Calculated properties

* CuMgSe2 (R3m), under uniaxial strain of -1% in the [0001] direction: DFT-PBEsol density of states within about 0.2 eV of the Fermi level 0.598 states/eV per atom, mean Fermi velocity 3.575 10⁵ m/s, energy relative to the unstrained cell 0.463 meV/atom, uniaxial stress, positive in tension -0.516 GPa
* Pb2MgF6 (P-3m1): DFT-PBE mean electron mass 0.76 electron masses
* Hf6AlSiC4 (P-6m2): DFT-PBEsol (remark: doubtful: it includes the strain energy of another functional's geometry) energy of formation -1.0 eV per atom
* Cd2MgS3 (P3m1), +3.6% biaxial strain in the (0001) plane, other dimensions held: DFT-PBEsol calculated smallest direct gap 1.309 eV